Simulation summary

HSE06 predicts that Ru₇Rh₂Ni (space group P3m1, no. 156) (under biaxial strain of -1.5% in the (0001) plane) has a computed band-gap energy of 0.00 eV.
PBEsol gives SrAg₂S₂ (space group I4₁/amd, no. 141) (uniaxially strained by +1.5% along [100], zero transverse strain) a computed band-gap energy of 1.94 eV.